Task: estimate the HSE06@PBE result for the barium carbonate (001) surface (Pnma, no. 62) (13.3 Å film).
Answer: conduction band minimum below the vacuum level 0.55 eV